Simulation summary

1. BGaLi2Se4 (#82): DFT-HSE06 calculated Eg 3.5 eV